Calculated properties

## ordered Zr₀.₂₅Ti₀.₂₅Hf₀.₅O₂ (Immm, No. 71)
r²SCAN results
computed minimum direct band gap: 3.106 eV

## TiIrRhIn (I4̄m2, No. 119), +1% biaxial strain in the (001) plane, other dimensions held
PET-OMAD-S (machine-learned potential) results
strain energy: 4.030 meV atom⁻¹
average in-plane stress (tensile positive): 4.110 GPa